MS1 gives a (10-10)-oriented surface of YRu2 (No. 194) (d_slab = 9.0 Å) a density of states within about 0.2 eV of the Fermi energy of 1.231 states/eV per atom.
DFT (r2SCAN) predicts that La2RuFeSi4 (No. 38) has a density of states within about 0.2 eV of the Fermi energy of 0.483 states/eV per atom, a G_Hill of 74.84 GPa, a Hill-averaged Young's modulus of 184.1 GPa, an isotropic Poisson ratio (VRH) of 0.230, a speed of sound (longitudinal, polycrystalline) of 5.921 km s⁻¹ and a polycrystalline shear wave velocity of 3.506 km s⁻¹.
BEEF-vdW gives a (110)-oriented surface of Ba2Mg3Pt2 (No. 12) (d_slab = 4.0 Å) a density of states within about 0.2 eV of the Fermi energy of 0.637 states/eV per atom.
DFT (r2SCAN) gives a (001)-oriented surface of InNiO3 (No. 62) (d_slab = 7.6 Å) a density of states within about 0.2 eV of the Fermi energy of 0.133 states/eV per atom, a spin polarization near E_F of 69.73 % and a largest single-site spin moment (m_max) of 0.989 μ_B.
DFT-PBEsol gives a (110)-oriented surface of W3Cr (No. 225) (d_slab = 4.4 Å) (remark: doubtful) a density of states within about 0.2 eV of the Fermi energy of 1.011 states/eV per atom.
DFT-PBEsol gives the (11-20) surface of IrRhCoCu (P3m1) (7.9 Å film) a density of states within about 0.2 eV of the Fermi energy of 1.270 states/eV per atom, a spin polarization near E_F of -12.32 % and a largest single-site spin moment (m_max) of 1.888 μ_B.
optB88-vdW gives Ni3AsS (No. 26) a density of states within about 0.2 eV of the Fermi energy of 0.710 states/eV per atom.
DFT-PBEsol gives the (001) surface of V3WCr (C2/m) (11.7 Å film) a density of states within about 0.2 eV of the Fermi energy of 0.993 states/eV per atom.
v2-sregTM predicts that a sheet of VSb3Se8 (R-3m) (1 layer) has a density of states within about 0.2 eV of the Fermi energy of 0.339 states/eV per atom and a largest single-site spin moment (m_max) of 1.590 μ_B.
HISS gives a (010)-oriented surface of Mn5FeCo6 (No. 65) (d_slab = 11.9 Å) a density of states within about 0.2 eV of the Fermi energy of 0.348 states/eV per atom, a spin polarization near E_F of -42.31 % and a largest single-site spin moment (m_max) of 4.018 μ_B.
DFT (r2SCAN) predicts that the (010) surface of YWO4 (Cmmm) (3.4 Å film) has a density of states within about 0.2 eV of the Fermi energy of 0.515 states/eV per atom.
DFT (r2SCAN) gives the (010) surface of Au2Sn2Sb (Cmc21) (6.3 Å film) (remark: doubtful) a density of states within about 0.2 eV of the Fermi energy of 0.540 states/eV per atom.